Relaxed structures from a DFT study of a Ge vacancy near the interface of pseudomorphic Ge on Si(001)

They can include metastable forms and reference structures, such as a clean host or a free molecule. Learned potentials proposed many of the starting structures, and made any amorphous part.

A periodic cell (Ge119Si120, charge -2), relaxed in HSE06:
239
Lattice="12.174 0 0 0 12.174 0 0 0 33.8162" pbc="T T T"
Ge 7.913 0.609 0.714
Ge 11.564 1.827 0.719
Ge 3.042 3.044 0.714
Ge 6.699 4.258 0.715
Ge 10.35 5.479 0.722
Ge 1.819 6.708 0.709
Ge 5.478 7.913 0.694
Ge 9.136 9.12 0.709
Ge 0.605 10.348 0.722
Ge 4.256 11.569 0.715
Ge 12.165 0.001 2.193
Ge 3.654 1.223 2.188
Ge 7.301 2.43 2.187
Ge 10.964 3.652 2.193
Ge 2.425 4.881 2.168
Ge 6.091 6.098 2.167
Ge 9.734 7.301 2.196
Ge 1.221 8.527 2.196
Ge 4.864 9.729 2.167
Ge 8.53 10.947 2.169
Ge 4.251 5.509 3.61
Ge 6.704 10.318 3.61
Ge 1.822 0.617 3.651
Ge 5.478 1.827 3.657
Ge 9.133 3.036 3.651
Ge 0.62 4.262 3.656
Ge 7.905 6.678 3.657
Ge 11.564 7.914 3.657
Ge 3.05 9.149 3.657
Ge 10.335 11.565 3.656
Ge 9.722 1.215 5.133
Ge 1.233 2.439 5.134
Ge 4.843 3.696 5.069
Ge 8.483 4.837 5.128
Ge 12.157 6.077 5.123
Ge 3.65 7.313 5.111
Ge 7.305 8.514 5.111
Ge 10.972 9.75 5.123
Ge 2.472 10.99 5.128
Ge 6.112 12.132 5.069
Ge 7.866 0.633 6.593
Ge 11.565 1.827 6.586
Ge 3.089 3.02 6.593
Ge 6.646 4.196 6.597
Ge 10.312 5.456 6.58
Ge 1.82 6.684 6.576
Ge 5.478 7.913 6.585
Ge 9.135 9.143 6.576
Ge 0.643 10.371 6.58
Ge 4.309 11.631 6.597
Ge 2.4 4.846 8.036
Ge 6.011 6.047 8.032
Ge 9.712 7.297 8.033
Ge 1.243 8.53 8.033
Ge 4.944 9.78 8.032
Ge 8.555 10.982 8.036
Ge 0.186 0.068 8.053
Ge 4.169 1.403 8.098
Ge 6.786 2.25 8.098
Ge 10.769 3.585 8.053
Ge 2.129 0.715 9.479
Ge 8.826 2.938 9.479
Ge 0.514 4.212 9.471
Ge 7.862 6.681 9.481
Ge 11.565 7.914 9.478
Ge 3.093 9.147 9.482
Ge 10.441 11.615 9.471
Ge 4.245 5.343 9.569
Ge 6.71 10.484 9.569
Ge 5.979 0.407 10.695
Ge 4.975 3.247 10.697
Ge 8.425 4.833 10.948
Ge 12.151 6.068 10.932
Ge 3.663 7.275 10.915
Ge 7.292 8.552 10.915
Ge 10.978 9.759 10.932
Ge 2.53 10.994 10.949
Ge 9.679 1.201 10.952
Ge 1.276 2.452 10.951
Ge 7.801 0.552 12.355
Ge 11.565 1.827 12.357
Ge 3.154 3.101 12.356
Ge 6.546 4.214 12.352
Ge 10.305 5.45 12.372
Ge 1.825 6.691 12.385
Ge 5.478 7.914 12.397
Ge 9.13 9.136 12.385
Ge 0.649 10.377 12.372
Ge 4.409 11.614 12.351
Ge 12.168 0.009 13.842
Ge 3.652 1.223 13.815
Ge 7.303 2.43 13.815
Ge 10.961 3.644 13.842
Ge 2.449 4.866 13.848
Ge 6.075 6.064 13.839
Ge 9.73 7.295 13.836
Ge 1.225 8.532 13.836
Ge 4.88 9.763 13.839
Ge 8.506 10.961 13.848
Ge 1.835 0.617 15.293
Ge 5.477 1.827 15.29
Ge 9.12 3.036 15.293
Ge 0.614 4.266 15.302
Ge 4.257 5.493 15.322
Ge 7.901 6.688 15.3
Ge 11.565 7.913 15.292
Ge 3.054 9.139 15.3
Ge 6.698 10.334 15.322
Ge 10.341 11.562 15.301
Ge 6.085 0.005 16.768
Ge 9.738 1.217 16.769
Ge 1.217 2.436 16.769
Ge 4.87 3.649 16.769
Ge 8.525 4.866 16.767
Ge -0.001 6.09 16.77
Ge 3.65 7.316 16.783
Ge 7.305 8.511 16.784
Ge 10.956 9.737 16.769
Ge 2.43 10.961 16.767
Si 7.911 0.608 18.178
Si 11.565 1.827 18.176
Si 3.044 3.045 18.178
Si 6.696 4.261 18.176
Si 10.347 5.481 18.178
Si 1.823 6.699 18.183
Si 5.477 7.914 18.19
Si 9.132 9.128 18.183
Si 0.608 10.346 18.178
Si 4.26 11.566 18.176
Si 12.172 0 19.532
Si 3.65 1.218 19.532
Si 7.305 2.436 19.532
Si 10.957 3.654 19.532
Si 2.433 4.869 19.534
Si 6.087 6.084 19.537
Si 9.739 7.304 19.538
Si 1.216 8.523 19.538
Si 4.868 9.743 19.537
Si 8.522 10.958 19.534
Si 1.825 0.608 20.892
Si 5.478 1.827 20.892
Si 9.13 3.045 20.892
Si 0.607 4.261 20.894
Si 4.259 5.477 20.895
Si 7.912 6.696 20.896
Si 11.564 7.913 20.897
Si 3.043 9.131 20.896
Si 6.696 10.35 20.895
Si 10.348 11.566 20.894
Si 6.087 0.002 22.253
Si 9.739 1.219 22.252
Si 1.216 2.434 22.252
Si 4.868 3.651 22.253
Si 8.522 4.87 22.254
Si 0 6.087 22.255
Si 3.652 7.304 22.254
Si 7.303 8.523 22.254
Si 10.955 9.74 22.254
Si 2.433 10.957 22.254
Si 7.913 0.61 23.612
Si 11.564 1.827 23.612
Si 3.042 3.043 23.612
Si 6.695 4.261 23.612
Si 10.347 5.479 23.613
Si 1.826 6.695 23.613
Si 5.477 7.914 23.613
Si 9.129 9.132 23.613
Si 0.608 10.348 23.613
Si 4.26 11.566 23.612
Si 12.172 0 24.971
Si 3.651 1.217 24.971
Si 7.304 2.436 24.971
Si 10.956 3.653 24.972
Si 2.435 4.869 24.971
Si 6.087 6.087 24.971
Si 9.738 7.305 24.971
Si 1.217 8.522 24.971
Si 4.868 9.74 24.971
Si 8.52 10.958 24.971
Si 1.825 0.609 26.33
Si 5.478 1.827 26.33
Si 9.13 3.045 26.33
Si 0.609 4.261 26.33
Si 4.261 5.478 26.33
Si 7.912 6.696 26.331
Si 11.564 7.914 26.33
Si 3.043 9.131 26.331
Si 6.694 10.349 26.33
Si 10.346 11.567 26.33
Si 6.086 0.001 27.69
Si 9.738 1.219 27.689
Si 1.216 2.434 27.689
Si 4.869 3.652 27.69
Si 8.521 4.87 27.689
Si 0 6.087 27.688
Si 3.652 7.304 27.689
Si 7.303 8.523 27.689
Si 10.955 9.74 27.688
Si 2.434 10.957 27.689
Si 7.913 0.611 29.049
Si 11.564 1.827 29.049
Si 3.042 3.042 29.049
Si 6.695 4.261 29.048
Si 10.348 5.479 29.047
Si 1.826 6.695 29.047
Si 5.477 7.914 29.049
Si 9.129 9.132 29.047
Si 0.607 10.348 29.047
Si 4.26 11.566 29.048
Si 12.172 0 30.407
Si 3.651 1.217 30.41
Si 7.304 2.436 30.41
Si 10.957 3.654 30.408
Si 2.432 4.868 30.407
Si 6.087 6.087 30.407
Si 9.738 7.305 30.404
Si 1.217 8.522 30.404
Si 4.868 9.741 30.407
Si 8.523 10.959 30.407
Si 1.823 0.608 31.768
Si 5.478 1.827 31.769
Si 9.132 3.045 31.768
Si 0.607 4.262 31.77
Si 4.259 5.476 31.764
Si 7.914 6.694 31.766
Si 11.564 7.914 31.762
Si 3.041 9.133 31.766
Si 6.696 10.352 31.764
Si 10.348 11.565 31.77
Si 6.085 0 33.124
Si 9.739 1.219 33.124
Si 1.216 2.434 33.124
Si 4.87 3.653 33.124
Si 8.525 4.871 33.126
Si 12.169 6.092 33.121
Si 3.648 7.303 33.114
Si 7.307 8.524 33.114
Si 10.96 9.735 33.121
Si 2.43 10.957 33.126

A periodic cell (Ge239Si240), relaxed in HSE06:
479
Lattice="12.174 12.174 0 -12.174 12.174 0 0 0 33.8162" pbc="T T T"
Ge -0.612 1.829 0.7
Ge 3.04 3.047 0.693
Ge -1.822 5.476 0.709
Ge 1.814 6.708 0.693
Ge -6.698 7.9 0.691
Ge 5.48 7.927 0.691
Ge -3.033 9.119 0.693
Ge 9.13 9.128 0.709
Ge 0.603 10.35 0.709
Ge -7.915 11.563 0.693
Ge 4.258 11.569 0.712
Ge -4.258 12.78 0.693
Ge 7.911 12.78 0.713
Ge -0.606 13.997 0.7
Ge 3.044 15.221 0.713
Ge -5.477 16.438 0.693
Ge 6.697 16.432 0.712
Ge -1.826 17.66 0.701
Ge 1.825 18.873 0.709
Ge 0.608 22.515 0.701
Ge 2.421 4.881 2.147
Ge 6.094 6.103 2.146
Ge -7.313 9.724 2.146
Ge -3.64 10.946 2.147
Ge -1.209 3.651 2.178
Ge -6.088 6.087 2.174
Ge -2.429 7.302 2.176
Ge 1.211 8.525 2.176
Ge 4.87 9.74 2.174
Ge 8.521 10.952 2.179
Ge -0.009 12.176 2.178
Ge 12.167 12.17 2.155
Ge -8.517 13.395 2.152
Ge 3.648 13.394 2.182
Ge -4.875 14.606 2.152
Ge 7.307 14.606 2.182
Ge -1.211 15.83 2.155
Ge 2.435 17.049 2.179
Ge -2.437 19.477 2.179
Ge 1.218 20.698 2.179
Ge -3.035 3.043 3.642
Ge 0.622 4.264 3.637
Ge 4.252 5.511 3.578
Ge -4.26 6.694 3.634
Ge -0.609 7.913 3.649
Ge -9.125 9.141 3.636
Ge 3.041 9.133 3.634
Ge -5.471 10.315 3.578
Ge 6.696 10.337 3.643
Ge -1.841 11.563 3.637
Ge 10.353 11.565 3.633
Ge -10.352 12.785 3.602
Ge 1.816 12.784 3.642
Ge -6.696 14 3.617
Ge 5.478 14 3.646
Ge -3.04 15.216 3.602
Ge 0.602 16.436 3.633
Ge 4.259 17.664 3.643
Ge -4.268 18.86 3.636
Ge -0.609 20.087 3.643
Ge -6.075 12.129 5.024
Ge -7.318 15.872 5.024
Ge 1.241 2.424 5.081
Ge -3.654 4.871 5.099
Ge 0.011 6.084 5.11
Ge 3.656 7.303 5.089
Ge -4.875 8.524 5.089
Ge 7.309 8.508 5.109
Ge -1.229 9.743 5.11
Ge -9.732 10.986 5.08
Ge 2.435 10.956 5.099
Ge 6.098 12.169 5.104
Ge -2.46 13.403 5.081
Ge 9.764 13.392 5.103
Ge 1.192 14.609 5.103
Ge 4.857 15.831 5.104
Ge -3.661 17.015 5.08
Ge -0.018 18.251 5.103
Ge 3.646 19.493 5.109
Ge -1.201 21.924 5.103
Ge -7.894 11.625 6.525
Ge -4.315 12.814 6.523
Ge -9.078 15.187 6.523
Ge -5.498 16.376 6.525
Ge -0.574 1.84 6.562
Ge -1.833 5.494 6.564
Ge 1.856 6.666 6.572
Ge 5.483 7.873 6.57
Ge -6.702 7.954 6.57
Ge -3.075 9.161 6.572
Ge 0.614 10.333 6.565
Ge 4.27 11.547 6.563
Ge 7.931 12.794 6.561
Ge -0.645 13.987 6.562
Ge 3.024 15.207 6.561
Ge 6.685 16.454 6.563
Ge -1.857 17.63 6.56
Ge 1.809 18.868 6.56
Ge -3.028 21.307 6.56
Ge 0.638 22.544 6.56
Ge -1.206 3.668 8.02
Ge 2.478 4.81 8.015
Ge -2.458 7.329 8.021
Ge 1.239 8.498 8.021
Ge 4.913 9.718 8.021
Ge -7.308 9.815 8.014
Ge -3.698 11.017 8.015
Ge 8.608 10.987 8.02
Ge -11.976 12.247 8.026
Ge -0.013 12.159 8.02
Ge 3.65 13.376 8.019
Ge -8.024 13.561 8.005
Ge -5.369 14.441 8.005
Ge 7.305 14.625 8.019
Ge -1.417 15.753 8.026
Ge 2.346 17.014 8.02
Ge -6.085 18.187 8.014
Ge 6.042 18.283 8.021
Ge -2.442 19.469 8.02
Ge 1.223 20.706 8.02
Ge -10.033 12.89 9.446
Ge -3.36 15.111 9.446
Ge -3.053 3.106 9.477
Ge 0.634 4.252 9.478
Ge 4.367 5.161 9.503
Ge -4.328 6.822 9.482
Ge -0.609 7.914 9.478
Ge 3.109 9.005 9.482
Ge -9.122 9.157 9.473
Ge 6.756 10.356 9.474
Ge -5.586 10.665 9.503
Ge -1.853 11.575 9.478
Ge 10.472 11.631 9.469
Ge 1.834 12.721 9.477
Ge 5.477 14.001 9.476
Ge 0.483 16.37 9.469
Ge 4.199 17.645 9.474
Ge -4.271 18.845 9.474
Ge -0.61 20.088 9.473
Ge 1.291 2.437 10.936
Ge -3.685 4.958 10.931
Ge 0.008 6.082 10.931
Ge 3.725 7.105 10.924
Ge 7.319 8.51 10.932
Ge -4.945 8.723 10.924
Ge -1.228 9.745 10.931
Ge 2.466 10.869 10.932
Ge -9.682 11.002 10.935
Ge 6.103 12.173 10.932
Ge -6.255 12.674 10.947
Ge -2.51 13.39 10.936
Ge 9.76 13.436 10.929
Ge 1.195 14.565 10.929
Ge -7.138 15.327 10.948
Ge 4.852 15.828 10.932
Ge -3.711 16.999 10.935
Ge -0.025 18.239 10.93
Ge 3.636 19.491 10.932
Ge -1.194 21.936 10.93
Ge -0.569 1.833 12.381
Ge -1.83 5.495 12.39
Ge 1.848 6.666 12.391
Ge -6.709 7.949 12.39
Ge 5.49 7.879 12.39
Ge -3.067 9.161 12.391
Ge 0.611 10.332 12.39
Ge 4.272 11.547 12.39
Ge -7.884 11.619 12.427
Ge -4.319 12.805 12.427
Ge 7.931 12.793 12.388
Ge -0.65 13.995 12.381
Ge -9.074 15.196 12.427
Ge 3.023 15.209 12.388
Ge -5.509 16.382 12.427
Ge 6.682 16.454 12.39
Ge -1.857 17.623 12.379
Ge 1.81 18.864 12.387
Ge -3.029 21.311 12.387
Ge 0.638 22.553 12.379
Ge -1.204 3.658 13.841
Ge -6.089 6.112 13.849
Ge -2.447 7.322 13.847
Ge 1.228 8.505 13.847
Ge 4.87 9.715 13.849
Ge -0.015 12.169 13.841
Ge 3.647 13.381 13.846
Ge 7.308 14.62 13.845
Ge -2.44 19.467 13.84
Ge 1.22 20.708 13.84
Ge 0.001 0.006 13.861
Ge 2.463 4.861 13.869
Ge -7.294 9.764 13.869
Ge -3.682 10.966 13.869
Ge 8.522 10.958 13.852
Ge -8.567 13.378 13.927
Ge -4.826 14.623 13.927
Ge -1.221 15.821 13.861
Ge 2.432 17.043 13.852
Ge -6.099 18.237 13.869
Ge -3.034 3.044 15.305
Ge 0.618 4.255 15.313
Ge 4.261 5.483 15.347
Ge -4.262 6.701 15.317
Ge -0.61 7.913 15.307
Ge -9.135 9.145 15.313
Ge 3.042 9.126 15.317
Ge -5.481 10.344 15.347
Ge 6.695 10.339 15.31
Ge -1.837 11.572 15.313
Ge 10.346 11.564 15.316
Ge 1.814 12.783 15.305
Ge -6.697 14 15.333
Ge 5.477 14 15.305
Ge 0.609 16.437 15.316
Ge 4.26 17.662 15.31
Ge -4.258 18.856 15.313
Ge -0.61 20.087 15.3
Ge -10.381 12.775 15.371
Ge -3.012 15.226 15.371
Ge 1.202 2.444 16.808
Ge -3.647 4.869 16.775
Ge 0.002 6.086 16.775
Ge 3.648 7.312 16.799
Ge -4.867 8.515 16.799
Ge 7.304 8.513 16.777
Ge -1.221 9.741 16.775
Ge -9.748 10.944 16.807
Ge 2.428 10.958 16.775
Ge -6.09 12.179 16.802
Ge 6.083 12.171 16.773
Ge -2.421 13.383 16.808
Ge 9.736 13.393 16.78
Ge 1.218 14.608 16.78
Ge -7.303 15.822 16.802
Ge 4.872 15.829 16.773
Ge -3.645 17.056 16.807
Ge 0 18.268 16.778
Ge 3.651 19.488 16.778
Ge -1.22 21.907 16.778
Si -0.623 1.829 18.202
Si 3.039 3.046 18.201
Si -1.824 5.478 18.185
Si 1.818 6.698 18.193
Si -6.7 7.911 18.193
Si 5.48 7.916 18.193
Si -3.038 9.129 18.193
Si 9.128 9.128 18.186
Si 0.605 10.349 18.185
Si -7.916 11.564 18.201
Si 4.257 11.566 18.181
Si -4.258 12.781 18.201
Si 7.908 12.782 18.182
Si -0.597 13.998 18.202
Si 3.046 15.219 18.182
Si -5.477 16.437 18.201
Si 6.698 16.435 18.181
Si -1.817 17.664 18.2
Si 1.826 18.873 18.186
Si 0.598 22.511 18.2
Si -1.225 3.656 19.549
Si 2.431 4.873 19.548
Si 6.087 6.09 19.549
Si -2.432 7.302 19.543
Si 1.213 8.525 19.543
Si -7.306 9.737 19.549
Si 4.869 9.744 19.541
Si -3.65 10.953 19.549
Si 8.52 10.957 19.537
Si 0.006 12.171 19.549
Si 12.168 12.172 19.546
Si -8.526 13.392 19.55
Si 3.653 13.392 19.537
Si -4.867 14.61 19.55
Si 7.302 14.609 19.537
Si -1.214 15.829 19.545
Si 2.434 17.044 19.537
Si 6.085 18.257 19.541
Si -2.433 19.485 19.55
Si 1.213 20.69 19.55
Si 0.605 4.263 20.905
Si 4.259 5.481 20.905
Si -4.262 6.695 20.899
Si -0.61 7.913 20.904
Si 3.043 9.131 20.899
Si -5.478 10.345 20.905
Si 6.695 10.351 20.899
Si -1.824 11.564 20.905
Si 10.343 11.565 20.902
Si -10.353 12.782 20.904
Si 1.831 12.781 20.904
Si -6.697 14 20.904
Si 5.477 14 20.898
Si -3.04 15.218 20.904
Si 9.123 15.22 20.903
Si 0.612 16.436 20.902
Si 4.259 17.65 20.899
Si -4.26 18.872 20.905
Si -0.61 20.087 20.912
Si 3.041 21.303 20.905
Si 1.214 2.436 22.26
Si -3.658 4.871 22.261
Si -0.001 6.088 22.262
Si 3.652 7.308 22.26
Si -4.871 8.519 22.26
Si 7.304 8.525 22.259
Si -1.218 9.738 22.262
Si -9.742 10.957 22.261
Si 2.439 10.955 22.261
Si -6.088 12.174 22.26
Si 6.088 12.176 22.258
Si -2.434 13.391 22.261
Si 9.736 13.393 22.258
Si 1.219 14.608 22.258
Si -7.305 15.827 22.26
Si 4.867 15.825 22.258
Si -3.651 17.044 22.261
Si -0.001 18.258 22.263
Si 3.651 19.476 22.259
Si -1.218 21.916 22.263
Si -0.612 1.828 23.617
Si 3.042 3.045 23.616
Si -1.829 5.48 23.616
Si 1.826 6.697 23.618
Si -6.698 7.912 23.617
Si 5.479 7.915 23.617
Si -3.045 9.13 23.618
Si 9.13 9.132 23.619
Si 0.61 10.347 23.616
Si -7.915 11.566 23.617
Si 4.264 11.565 23.617
Si -4.262 12.782 23.616
Si 7.912 12.785 23.617
Si -0.608 13.999 23.617
Si 3.043 15.216 23.617
Si -5.478 16.435 23.617
Si 6.691 16.436 23.617
Si -1.826 17.65 23.62
Si 1.825 18.869 23.619
Si 0.607 22.524 23.62
Si -0.001 0.003 24.975
Si -1.219 3.654 24.973
Si 2.435 4.87 24.974
Si 6.088 6.088 24.973
Si -2.437 7.304 24.975
Si 1.218 8.522 24.975
Si -7.308 9.739 24.973
Si 4.872 9.74 24.975
Si -3.654 10.956 24.974
Si 8.521 10.959 24.974
Si 0 12.172 24.973
Si -8.523 13.393 24.974
Si 3.653 13.39 24.974
Si -4.87 14.608 24.974
Si 7.302 14.61 24.974
Si -1.218 15.824 24.976
Si 2.434 17.042 24.974
Si 6.083 18.261 24.975
Si -2.435 19.479 24.974
Si 1.216 20.696 24.974
Si -3.045 3.046 26.33
Si 0.608 4.262 26.33
Si 4.263 5.478 26.33
Si -4.264 6.696 26.331
Si -0.61 7.913 26.33
Si -9.132 9.131 26.332
Si 3.045 9.131 26.331
Si -5.482 10.348 26.33
Si 6.697 10.349 26.332
Si -1.827 11.565 26.33
Si 10.347 11.568 26.332
Si -10.349 12.785 26.332
Si 1.826 12.781 26.33
Si -6.697 14 26.331
Si 5.477 14 26.331
Si -3.044 15.215 26.332
Si 0.608 16.433 26.332
Si 4.258 17.652 26.332
Si -4.261 18.87 26.332
Si -0.609 20.087 26.332
Si 1.216 2.437 27.689
Si -3.655 4.87 27.688
Si -0.001 6.088 27.688
Si 3.654 7.305 27.687
Si -4.873 8.522 27.687
Si 7.306 8.523 27.689
Si -1.218 9.739 27.688
Si -9.741 10.958 27.688
Si 2.436 10.956 27.688
Si -6.089 12.174 27.689
Si 6.088 12.175 27.689
Si -2.435 13.39 27.689
Si 9.738 13.395 27.688
Si 1.217 14.606 27.688
Si -7.304 15.827 27.689
Si 4.867 15.825 27.689
Si -3.652 17.043 27.688
Si 0 18.26 27.688
Si 3.65 19.478 27.689
Si -1.219 21.915 27.688
Si -0.611 1.828 29.046
Si 3.043 3.045 29.045
Si -1.828 5.478 29.044
Si 1.828 6.696 29.042
Si -6.698 7.911 29.045
Si 5.479 7.915 29.045
Si -3.046 9.13 29.042
Si 9.131 9.132 29.046
Si 0.609 10.348 29.043
Si -7.915 11.565 29.046
Si 4.262 11.566 29.045
Si -4.262 12.782 29.045
Si 7.913 12.786 29.046
Si -0.608 13.999 29.046
Si 3.042 15.215 29.046
Si -5.478 16.436 29.046
Si 6.693 16.434 29.045
Si -1.826 17.651 29.045
Si 1.825 18.868 29.046
Si 0.607 22.523 29.045
Si -1.221 3.653 30.403
Si 2.434 4.872 30.401
Si 6.087 6.089 30.402
Si -2.438 7.305 30.399
Si 1.219 8.522 30.398
Si -7.306 9.737 30.402
Si 4.87 9.742 30.404
Si -3.653 10.955 30.401
Si 8.522 10.961 30.402
Si 0.002 12.173 30.403
Si 12.17 12.175 30.402
Si -8.523 13.392 30.402
Si 3.653 13.39 30.405
Si -4.869 14.609 30.402
Si 7.302 14.61 30.405
Si -1.215 15.826 30.402
Si 2.433 17.04 30.402
Si 6.085 18.259 30.403
Si -2.434 19.479 30.401
Si 1.215 20.696 30.401
Si 0.606 4.263 31.758
Si 4.259 5.482 31.758
Si -4.261 6.692 31.76
Si -0.609 7.913 31.751
Si 3.042 9.135 31.761
Si -5.478 10.344 31.758
Si 6.697 10.354 31.76
Si -1.825 11.564 31.758
Si 10.346 11.565 31.765
Si -10.351 12.782 31.759
Si 1.828 12.782 31.764
Si -6.696 14 31.759
Si 5.478 14 31.765
Si -3.041 15.219 31.759
Si 9.127 15.218 31.764
Si 0.609 16.435 31.765
Si 4.259 17.646 31.76
Si -4.26 18.873 31.759
Si -0.609 20.087 31.759
Si 3.041 21.302 31.759
Si 1.214 2.436 33.109
Si -3.652 4.869 33.12
Si -0.007 6.091 33.107
Si 3.649 7.31 33.111
Si -4.868 8.517 33.111
Si 7.308 8.529 33.109
Si -1.212 9.736 33.107
Si -9.742 10.954 33.109
Si 2.433 10.958 33.12
Si -6.087 12.171 33.108
Si 6.085 12.175 33.12
Si -2.432 13.391 33.109
Si 9.734 13.392 33.117
Si 1.222 14.609 33.117
Si -7.306 15.83 33.108
Si 4.87 15.825 33.12
Si -3.65 17.047 33.109
Si 0.001 18.265 33.115
Si 3.647 19.472 33.109
Si -1.22 21.91 33.115
